Calculated properties

We ran HSE06 on Tl2MgF4 [I4/mmm] and found that its net magnetization is 0.00 μ_B/atom.
When ZnFeO2 [Pna21] is calculated with PBE+U, the net magnetization is 0.00 μ_B/atom.